DFT results

* Ga4AlP3Sb2 (No. 44): r2SCAN meta-GGA orientationally averaged effective hole mass (harmonic average) 0.187 mₑ
* RbLiCuAs (No. 11), (001) biaxial strain, ε = +2%: GLLB-SC orientationally averaged effective hole mass (harmonic average) 1.269 mₑ